Computed values

compound, space group, system, functional, calculated electronic band gap [eV], measured
anatase-type SnO2, I41/amd, +2% uniaxial strain along [001], LDA (VWN), 1.6, SnO2 (P42/mnm): band gap = 3.7 eV (n-type)